Calculations on tetragonal Nb₂Mo₂GeSi₇ (P4mm) with rev-vdW-DF2 yield a theoretical band gap of 0.00 eV.